{"formula": "CaNiAs", "sg": "P-6m2", "case": "(0001) surface, ending in half a plane of Ca over NiAs", "xc": "DFT-r2SCAN", "mean in-plane tensile surface stress [N/m]": -0.6}
{"formula": "LaP5", "sg": "P2_1/m", "case": "(001) face, outermost layer La, subsurface P", "xc": "DFT-r2SCAN", "mean in-plane tensile surface stress [N/m]": -1.3}
{"formula": "Sr4Ca3Mg", "sg": "P4/mmm", "case": "(101) surface, ending in half a plane of Mg over Sr", "xc": "DFT-r2SCAN", "mean in-plane tensile surface stress [N/m]": 0.3}
{"formula": "LaNi2P2", "sg": "I4/mmm", "case": "(001) face, outermost layer half a plane of La, subsurface P", "xc": "DFT-r2SCAN", "mean in-plane tensile surface stress [N/m]": 1.3}
{"formula": "Bi3O2Se3", "sg": "I4/mmm", "case": "(001) face, outermost layer Se, subsurface Bi", "xc": "r2SCAN+rVV10", "mean in-plane tensile surface stress [N/m]": 0.6}
{"formula": "alpha-Nb2C", "sg": "Pnma", "case": "(100) face, outermost layer Nb, subsurface C", "xc": "DFT-r2SCAN", "mean in-plane tensile surface stress [N/m]": 2.4}
{"formula": "Ag2GeO3", "sg": "P212121", "case": "(011) surface, ending in Ag over half a plane of Ag and O", "xc": "DFT-r2SCAN", "mean in-plane tensile surface stress [N/m]": -0.1}
{"formula": "marokite (CaMn2O4)", "case": "(100) face, outermost layer Ca, subsurface O and Mn2O3", "xc": "r2SCAN+U", "mean in-plane tensile surface stress [N/m]": 0.1}
{"formula": "L21 ScNi2In", "case": "(100) face, outermost layer half a plane of Ni, subsurface ScIn", "xc": "DFT-r2SCAN", "mean in-plane tensile surface stress [N/m]": 0.8}
{"formula": "SrSn3Se4", "sg": "Cmmm", "case": "(201) surface, ending in SrSn3Se4 over SrSn3Se4", "xc": "r2SCAN+rVV10", "mean in-plane tensile surface stress [N/m]": 0.1}
{"formula": "LaCoAsN", "sg": "P4/nmm", "case": "(101) face, outermost layer AsN, subsurface Co", "xc": "DFT-r2SCAN", "mean in-plane tensile surface stress [N/m]": -0.9}
{"formula": "Rb2Zn3S4", "sg": "Ibam", "case": "(011) face, outermost layer ZnS, subsurface Rb", "xc": "DFT-r2SCAN", "mean in-plane tensile surface stress [N/m]": 0.2}
{"formula": "Y3Au", "sg": "Pnma", "case": "(100) face, outermost layer 2 Y, subsurface Au", "xc": "DFT-r2SCAN", "mean in-plane tensile surface stress [N/m]": 0.9}
{"formula": "La3Al4Ge6", "sg": "P-3m1", "case": "(10-13) surface, ending in Al over Al and LaGe2", "xc": "DFT-r2SCAN", "mean in-plane tensile surface stress [N/m]": 0.5}
{"formula": "Ba2LaGeSe5", "sg": "Cmc2_1", "case": "(010) face, outermost layer Se, subsurface Se", "xc": "r2SCAN+rVV10", "mean in-plane tensile surface stress [N/m]": -0.2}
{"formula": "AlB2-type NbB2", "sg": "P6/mmm", "case": "(10-11) surface, ending in B over Nb", "xc": "DFT-r2SCAN", "mean in-plane tensile surface stress [N/m]": 4.6}